Calculated properties

Compound; Case; Method; Remark; Result
amorphous In-Ga-Zn-O (In:Ga:Zn = 2:3:1); 12 Zn atoms, defect-free quenched configuration #3; LAK on r²SCAN geometries; "such values missed their lab check; a learned potential made the glass"; "average absolute nuclear quadrupole coupling constant C_Q of ⁶⁷Zn across all sites 22.9 MHz; mean absolute value of C_Q (e²qQ/h) for ⁶⁷Zn in the 6 ZnO4 polyhedra 22.0 MHz; mean absolute value of C_Q (e²qQ/h) for ⁶⁷Zn in the 5 ZnO5 polyhedra 18.8 MHz"
amorphous Ga-Zn oxide (Ga:Zn = 1:1); 36 Zn atoms, defect-free, quenched sample 6; LAK on r²SCAN geometries; "such values missed their lab check; a learned potential made the glass"; "average absolute nuclear quadrupole coupling constant C_Q of ⁶⁷Zn across all sites 21.2 MHz; mean absolute value of C_Q (e²qQ/h) for ⁶⁷Zn in the 32 ZnO4 polyhedra 20.8 MHz; mean absolute value of C_Q (e²qQ/h) for ⁶⁷Zn in the 3 ZnO5 polyhedra 16.8 MHz"